We ran r2SCAN+rVV10 on Cs<sub>2</sub>ZnSnS<sub>4</sub> (space group #5) and found that its total magnetic moment per atom is 0.00 μ_B/atom. When Er<sub>3</sub>Si<sub>5</sub> (space group #189) is calculated with DFT (r2SCAN) (remark: 4f moments left out), the total magnetic moment per atom is 0.00 μ_B/atom. When CuMnF<sub>5</sub> (space group #15) is calculated with DFT (r2SCAN), the total magnetic moment per atom is 0.43 μ_B/atom. When GdCo2B2 (space group I4/mmm) is calculated with DFT-PBE, the total magnetic moment per atom is 0.00 μ_B/atom. In the lab, it shows a saturation moment per atom of 1.4 μB (single crystal). When Lu5Bi3 (space group P63/mcm) is calculated with DFT (r2SCAN), the total magnetic moment per atom is 0.12 μ_B/atom. We ran DFT (r2SCAN) on CsNaCaSiO<sub>4</sub> (space group #82) and found that its total magnetic moment per atom is 0.00 μ_B/atom. When Mn<sub>2</sub>FeRhPt<sub>2</sub> (space group #129) is calculated with DFT (r2SCAN) (remark: the magnetic order is undecided), the total magnetic moment per atom is 0.00 μ_B/atom. We ran r2SCAN+U on CuCrCl<sub>4</sub>F (space group #15) and found that its total magnetic moment per atom is 0.00 μ_B/atom. We ran DFT (r2SCAN) on ordered LaSb<sub>0.5</sub>As<sub>0.5</sub> (space group #141) and found that its total magnetic moment per atom is 0.00 μ_B/atom. When NaHoO<sub>2</sub> (space group #166) is calculated with DFT-PBEsol (remark: 4f moments left out), the total magnetic moment per atom is 0.00 μ_B/atom. When vacancy-ordered double perovskite Cs2SnCl6 (space group Fm-3m) is calculated with DFT-PBE, the total magnetic moment per atom is 0.00 μ_B/atom. When Li2Ir3B2 (space group Pbam) is calculated with DFT-PBE, the total magnetic moment per atom is 0.00 μ_B/atom.